{"formula": "WMo₅", "sg": "P4/mmm", "case": "in the Ta₅W lattice", "xc": "DFT-PBEsol", "bulk resistivity × MFP, c direction [10⁻¹⁶ Ω m²]": 7.623}
{"formula": "In2GaAlSb4", "sg": "R3m", "xc": "DFT-PBEsol", "frequency of the lowest Γ-point optical mode (negative values denote imaginary frequencies) [cm⁻¹]": 28.75, "κ_l,avg (300 K) [W m⁻¹ K⁻¹]": 10.87, "in-plane (⊥ c) lattice thermal conductivity at 300 K [W m⁻¹ K⁻¹]": 11.81, "lattice contribution to the c-axis thermal conductivity at 300 K [W m⁻¹ K⁻¹]": 8.981, "lattice thermal conductivity (κ_xx + κ_yy + κ_zz)/3 at 300 K with one isotope per element [W m⁻¹ K⁻¹]": 10.96}
{"formula": "VNb₄N₅", "sg": "Amm2", "xc": "DFT-PBEsol", "remark": "doubtful", "resistivity ρ at 300 K [micro-ohm cm]": 38.2}
{"formula": "ZnCs₂GeCl₆", "sg": "Fm-3m", "xc": "DFT-PBEsol", "enthalpy of formation [eV/atom]": -1.47}
{"formula": "BTe", "sg": "R-3m", "xc": "rMS-RPBEl", "theoretical E_g^dir [eV]": 2.693}
{"formula": "PdRbO₆Br", "sg": "P312", "xc": "r²SCAN+D3(BJ)-ATM", "static dielectric constant": 8.1}
{"formula": "Ni₂Rh₃Ti₃B", "sg": "P-62m", "xc": "MACE-MPA-0 (machine-learned potential)", "polycrystalline shear modulus in the Voigt-Reuss-Hill approximation [GPa]": 72.79, "aggregate Young's modulus Y (VRH) [GPa]": 194.6, "C11 [GPa]": 310.4, "C12 [GPa]": 161.8, "C13 [GPa]": 136.2, "C33 [GPa]": 299.4}
{"formula": "BeSrSbH", "sg": "P3m1", "xc": "DFT-PBEsol", "enthalpy of formation [eV/atom]": -0.64}